r2SCAN meta-GGA run on La4RhAg3 (Pmm2) finished: cell length a = 4.076 Å, lattice constant b = 4.895 Å, c lattice constant = 11.06 Å, density = 7.387 g/cc, average distance from each atom to its closest neighbor = 2.957 Å, largest La–ligand distance in the first coordination shell = 3.444 Å
r2SCAN meta-GGA run on GaN₂Ti₃ (No. 194), at 10 GPa finished: cell length a = 2.950 Å, c lattice constant = 17.86 Å, density = 5.952 g/cc, average distance from each atom to its closest neighbor = 2.164 Å, minimum first-shell distance around Ga = 2.707 Å, largest Ga–ligand distance in the first coordination shell = 2.950 Å
r2SCAN meta-GGA run on ScZr₅ (No. 8), at 1 GPa finished: cell length a = 11.66 Å, lattice constant b = 3.236 Å, c lattice constant = 7.610 Å, density = 5.953 g/cc, average distance from each atom to its closest neighbor = 3.152 Å, minimum first-shell distance around Sc = 3.152 Å
r2SCAN meta-GGA run on BCu₂InSe₄ (No. 40) finished: cell length a = 7.807 Å, lattice constant b = 7.861 Å, c lattice constant = 10.78 Å, density = 5.710 g/cc, average distance from each atom to its closest neighbor = 2.225 Å
HSE06+D3 run on ClH₃Pb (No. 36), at 1 GPa finished: cell length a = 7.401 Å, lattice constant b = 5.536 Å, c lattice constant = 8.377 Å, density = 4.754 g/cc, average distance from each atom to its closest neighbor = 1.906 Å, avg. NN distance at the Pb site (3 neighbors) = 1.727 Å
r2SCAN meta-GGA run on AgIr₂Ru₄ (No. 44), at 2 GPa finished: cell length a = 2.706 Å, lattice constant b = 3.805 Å, c lattice constant = 19.26 Å, density = 15.02 g/cc, average distance from each atom to its closest neighbor = 2.650 Å, minimum first-shell distance around Ag = 2.706 Å
HSE06 hybrid DFT run on Cs2PbTe2 (Ibam), -1.2% biaxial strain in the (001) plane finished: cell length a = 8.359 Å, lattice constant b = 15.44 Å, c lattice constant = 7.932 Å, density = 4.726 g/cc, average distance from each atom to its closest neighbor = 3.414 Å, minimum first-shell distance around Te = 3.147 Å
DFT (PBEsol) run on Co4Rh (I4/m), at 16 GPa finished: cell length a = 5.496 Å, c lattice constant = 3.471 Å, density = 10.73 g/cc, average distance from each atom to its closest neighbor = 2.404 Å, minimum first-shell distance around Rh = 2.465 Å, largest Rh–ligand distance in the first coordination shell = 2.470 Å